Compound	Space group	Method	Remark	Energy of formation [eV/atom]	measured
Sn3ZnO4	P4mm	DFT-LDA	doubtful: it includes the strain energy of another functional's geometry	-1.28	-
Sr2HfSnO6	Fm-3m	DFT-LDA	doubtful: it includes the strain energy of another functional's geometry	-3.23	-
Ag2TaNbO6	R3	GGA-PBEsol	-	-1.99	-
NbC (niobium(IV) carbide)	P-6m2	DFT-LDA	-	-0.20	NbC (B1, Fm-3m): formation enthalpy = -33.7 kcal/mol (298 K)